Calculated properties

* Hf3MnN (space group Cmcm), neutral Mn vacancy, 30-atom cell: DFT-PBEsol N(E) within ~0.4 eV of E$_F$ 0.840 states/eV per atom
* VW3B8 (space group P6/mmm): DFT-PBEsol average volume per atom 8.4 Å³/atom
* Co5Pt6Ni (space group Immm), (001) surface, 16.9 Å film: DFT-PBEsol surface energy 2.61 J m⁻²
* In2GaP2As (space group Cm), (010) surface, 8.2 Å film: DFT (LDA) conduction band minimum below the vacuum level 3.96 eV
* Hf4TaNb3N4 (space group I4mm): SG4 calculated bandgap energy 0.00 eV
* VSi2O6 (space group C2/c), (001) surface, 10.0 Å film: DFT-PBEsol net spin moment 0.11 μB per atom
* Hf$_3$Co (space group #223): DFT-PBEsol average volume per atom 18.0 Å³/atom
* Sc5As4S (space group I4/m), (100) surface, 8.5 Å film: HISS N(E) within ~0.2 eV of E$_F$ 0.233 states/eV per atom
* Sc2TaNbO8 (space group Immm): AM05 electron effective mass 0.90 mₑ
* orthorhombic CsMnO4 (space group Pnma): DFT-HSE06 calculated width of the largest electronic gap close to E$_F$ 3.710 eV, calculated energy gap between occupied and unoccupied states 3.710 eV
* Sr$_3$InO (space group #51), neutral missing oxygen atom ($\mathrm{V_{O}}$), 30-site supercell, all Δμ = 0 relative to the elemental phases: DFT-PBEsol defect formation enthalpy ΔH$_f$ 5.40 eV
* Sc$_3$Pd$_2$Cu (space group #123), (110)-oriented surface, 6.9-Å-thick slab: DFT-HSE06 N(E) within ~0.2 eV of E$_F$ 0.581 states/eV per atom
* CaScTaIr$_2$ (space group #119), (100)-oriented surface, 6.5-Å-thick slab: DFT-r2SCAN N(E) within ~0.2 eV of E$_F$ 0.906 states/eV per atom
* TaNb3C4 (space group Pm-3m), neutral Nb vacancy, 32-atom cell, from the pure elements: DFT-PBEsol (remark: doubtful) defect formation enthalpy ΔH$_f$ 5.05 eV
* MgCuP (space group #189), (10$\bar{1}$0)-oriented surface, 10.9-Å-thick slab: DFT-HSE06 (remark: doubtful) conduction band minimum below the vacuum level 2.78 eV
* Ta3NbMoS10 (space group Cm): r²SCAN+D3(BJ) unit-cell edge length a 5.706 Å, lattice constant b 3.294 Å, unit-cell parameter c 30.46 Å
* InGeI$_3$ (space group #63), (110)-oriented surface, 8.3-Å-thick slab: DFT-HSE06 calculated bandgap energy 2.67 eV
* Zr$_4$GaC$_3$ (space group #194), neutral gallium on the zirconium site ($\mathrm{Ga_{Zr}}$) (6-fold site), 48 atoms per supercell: DFT (LDA) N(E) within ~0.4 eV of E$_F$ 0.268 states/eV per atom
* SrMn$_2$Sb$_2$ (space group #164), substitutional tin impurity at the antimony site ($\mathrm{Sn_{Sb}}$), 1 of 12 replaced: PET-OMat-S (machine-learned potential) substitution energy E$_{sub}$ 0.62 eV
* MgZn$_7$S$_5$Se$_3$ (space group #8), neutral missing sulfur atom ($\mathrm{V_{S}}$) (site 5 of 5), 32-site supercell, all Δμ = 0 relative to the elemental phases: DFT-r2SCAN defect formation enthalpy ΔH$_f$ 4.20 eV
* A15 trimolybdenum silicide (space group #223), substitutional lead impurity at the silicon site ($\mathrm{Pb_{Si}}$), 1 of 8 replaced: PET-OMat-S (machine-learned potential) substitution energy E$_{sub}$ 3.44 eV
* Co$_2$Pd$_2$Ni (space group #107), (110)-oriented surface, 7.4-Å-thick slab: DFT-PBEsol WF 4.97 eV
* AuAg$_4$In (space group #65), (100)-oriented surface, 8.2-Å-thick slab: DFT (LDA) WF 4.52 eV
* EuS$_2$ (space group #71): SOGGA (remark: doubtful: it includes the strain energy of another functional's geometry) formation enthalpy -1.49 eV atom⁻¹